Pd3Au3Sn2 (space group Amm2)
functional: PBEsol
remark: doubtful
c lattice constant: 9.827 Å

PdNiSi2 (space group Pmn21)
functional: r2SCAN
ΔH$_f$: -0.4 eV atom⁻¹

RuPb$_2$TaO$_6$ (space group Fm$\bar{3}$m), -3% equibiaxial strain in (111)
functional: PBEsol
net magnetization: 0.1 μB per atom

rhombohedral BiFeO$_3$ (space group R3c), +1.2% equibiaxial strain in (0001)
functional: mBJ
remark: doubtful
harmonic mean of the directional hole effective masses: 1.634 m_0

MnCoPd (space group P3m1)
functional: LDA
calculated VBM–CBM gap: 0.0 eV

SnSi$_3$ (space group R3m), ε_[0001] = -1.5%, uniaxial
functional: GW (G0W0 from PBE)
calculated VBM–CBM gap: 0.6 eV

In3AlN3As (space group Pmmm)
functional: LDA
mean density of states in a window of roughly ±0.2 eV centred on E$_F$: 0.143 states/eV per atom

Mg$_3$ZnS$_4$ (space group Pm$\bar{3}$m)
functional: RPBE
calculated minimum direct band gap: 0.485 eV

SnHf2N4 (space group Imma)
functional: PET-MAD-S 1.6 (machine-learned potential)
frequency of the lowest Γ-point optical mode (negative values denote imaginary frequencies): 76.41 cm⁻¹

Sr$_2$ZrRuO$_6$ (space group I4/m), +2% strain along [001], no Poisson relaxation
functional: PBE
net magnetization: 0.2 μB per atom

Pt$_2$MnGa (space group Fm$\bar{3}$m)
functional: PBE
frequency of the lowest Γ-point optical mode (negative values denote imaginary frequencies): 73.02 cm⁻¹

Cd$_3$Sb$_2$ (space group Pn$\bar{3}$m)
functional: PET-OMAD-S (machine-learned potential)
ΔH$_f$: 0.1 eV atom⁻¹
measured: Cd3Sb2 (phase not stated): formation enthalpy -4 kcal/mol

W$_4$S$_7$Se (space group P3m1)
functional: GFN1-xTB (tight binding)
remark: doubtful: it relaxed to a cell whose proportions differ from the given one's by over 8%
volume: 17 Å³ per atom

Ni$_3$Pd (space group R$\bar{3}$m)
functional: EAM (force field)
modulus of rigidity (Hill average): 59.57 GPa
Young's modulus (Voigt–Reuss–Hill average): 158.1 GPa
second-order elastic constant C$_{11}$: 253.6 GPa
second-order elastic constant C$_{12}$: 113.2 GPa
second-order elastic constant C$_{13}$: 93.77 GPa
second-order elastic constant C$_{33}$: 263.9 GPa

Sn2SiGeO8 (space group Imm2)
functional: PBEsol
ΔH$_f$: -2.0 eV atom⁻¹

Sn$_2$SeTe (space group R$\bar{3}$m)
functional: PBEsol
a: 4.332 Å
c lattice constant: 21.11 Å
D$_{calc}$: 6.447 g/cm3
⟨d$_{NN}$⟩: 3.024 Å
shortest bond length from Te to its first coordination sphere: 3.129 Å
maximum first-shell bond length around tellurium: 3.129 Å

CoAl$_3$ (space group Pm$\bar{3}$m), +3% strain along [111], no Poisson relaxation
functional: PBEsol
mean density of states in a window of roughly ±0.2 eV centred on E$_F$: 0.392 states/eV per atom
mean Fermi speed: 5.351 10⁵ m/s
strain energy per atom: 7.695 meV/atom

YAlBN$_3$ (space group P3m1)
functional: rev-vdW-DF2
harmonic mean of the directional hole effective masses: 2.293 m_0

CrSeO$_4$ (space group C2/c), at the lattice parameters of PdSeO$_4$
functional: revPBE
maximum local spin moment: 3.641 μB

Al$_2$NAs (space group P3m1), at the lattice parameters of Al$_2$NP
functional: PBE+D3(BJ)
⟨d$_{NN}$⟩: 2.119 Å
average As-site bond length (first coordination sphere): 2.357 Å

Ba$_3$P (space group P6$_3$/mcm)
functional: AM05
volume: 51 Å³ per atom

BaZnF$_4$ (space group R$\bar{3}$m)
functional: PBEsol
calculated minimum direct band gap: 4.379 eV

TiSO5 (space group Pnma), +0.8% biaxial strain in the (001) plane
functional: PBEsol
maximum first-shell bond length around sulfur: 1.483 Å
out-of-plane strain normal to (001): -0.747 %

Zn$_3$SeTe$_2$ (space group P3m1), +1% equibiaxial strain in (0001)
functional: r2SCAN
electron band mass: 0.13 m_0